* L12 hafnium trialuminide, (111) slab, 7.0 Å thick film: r2SCAN work function 4.53 eV
* Si2 Ta1 Y1 (Pmc21, #26), (010) slab, 15.9 Å thick film: PBE work function 3.29 eV
* In1 Sn1 (C2/m, #12), (010) slab, 4.9 Å thick film: optB88-vdW work function 4.30 eV
* AgCuIn6 (C2/m), (110) surface, 7.8 Å film: PBEsol work function 4.11 eV
* titanium monoselenide, (100)-oriented film, ~10 Å thick, outermost Se replaced by S: PBEsol work function 4.74 eV
* calcium hexaboride (Pm-3m, #221), (110) slab, 8.8 Å thick film: LDA work function 5.37 eV [experiment: CaB6 (Pm-3m): work function 2.86 eV (thermionic emitter)]
* Au1 In1, (110)-oriented film, ~8 Å thick, outermost Au replaced by Ni: PBE work function 4.29 eV
* hcp copper, (0001) slab, 10.3 Å thick film: PBE work function 4.42 eV [experiment: Cu (Fm-3m): work function 4.6 eV (approximate value)]